First-principles data

triclinic LiFeV(PO4)2F2 in P1 was studied in r2SCAN+U, where its electric field gradient (EFG) V_zz at vanadium nuclei equals 3.42 ×10²¹ V/m², its electric field gradient asymmetry η at the vanadium nucleus equals 0.98, its absolute value of the nuclear quadrupole coupling constant of vanadium equals 4.30 MHz and its highest-frequency V NQR line equals 0.826 MHz.